First-principles data

r2SCAN+D3(BJ) predicts that Ta3Nb4 (space group I4/mmm) (-1.5% biaxial strain in the (110) plane) has a computed band gap of 0.00 eV.

HSE06 predicts that hexagonal Cl$_{5}$IRb$_{6}$ (space group P-62m, hexagonal) has a computed band gap of 5.35 eV.

HSE06 gives tetragonal GeLa$_{2}$MoO$_{8}$ (space group I-4, tetragonal) a computed band gap of 3.92 eV.

MS2 gives cubic TaPtIn intermetallic (space group F-43m, cubic) a computed band gap of 1.07 eV.

PBEsol gives tetragonal BCFe$_{2}$La$_{4}$Zn$_{2}$ (space group I4/mmm, tetragonal) a computed band gap of 0.00 eV.

ωB97X gives cubic ordered Ba$_{0.75}$Sr$_{0.25}$O (space group Pm-3m, cubic) ([110], [001] shear strain component = +4.5%) a computed band gap of 8.36 eV.

HSE06 predicts that trigonal F$_{6}$GeLiTl (space group P312, trigonal) has a computed band gap of 6.36 eV.

HSE06 predicts that tetragonal Al$_{3}$BN$_{2}$P$_{2}$ (space group P-4m2, tetragonal) has a computed band gap of 1.13 eV.

HSEsol+SOC gives trigonal Ge$_{2}$MgS$_{2}$Te (space group P3m1, trigonal) a computed band gap of 0.62 eV.

PBEsol predicts that tetragonal TaPd$_{2}$Al intermetallic (space group P4/mmm, tetragonal) (ε$_{biax}$ = +2% in the (001) plane, all other strains zero) has a computed band gap of 0.00 eV.

HSE06 gives monoclinic Al$_{2}$Ca$_{2}$Cd$_{3}$Ga$_{2}$Zn (space group C2, monoclinic) ([001], [010] shear strain component = +1.5%) a computed band gap of 0.00 eV.

HSE06 predicts that rhombohedral Al$_{3}$AsGaSb$_{3}$ (space group R3m, rhombohedral) (uniaxially strained by +1.5% along [1-100]) has a computed band gap of 0.76 eV.

PBEsol predicts that rhombohedral As$_{2}$Ga$_{2}$In$_{3}$Sb$_{3}$ (space group R3m, rhombohedral) has a computed band gap of 0.00 eV.

HISS gives trigonal Ga$_{2}$NP (space group P3m1, trigonal) a computed band gap of 0.16 eV.

HSE06 gives tetragonal AlBGa$_{2}$N$_{4}$ (space group P-42m, tetragonal) (+0.75% isotropic strain within the (001) plane) a computed band gap of 4.24 eV.

HSEsol gives Mg2LaAg (space group F-43m) a computed band gap of 0.00 eV.